Computed values

Within DD-PBE0 on HSE06 geometries, Mg on Ti's site in tetragonal SrTiO3 (I4/mcm) (charge -1, spin 1/2, about C1 symmetry, nucleus: Sr with 12 O at 2.61 to 2.92 Å, 2.61 Å from the atom with the most spin) (remark: this charge is never the stable one; some of the distortion may be the host's own; the isotropic part lacks core polarization) is found to have a ⁸⁷Sr Fermi contact constant a of 4.33 MHz and a dipolar hyperfine coupling constant T of ⁸⁷Sr (A∥ = a_iso + 2T) of -0.32 MHz.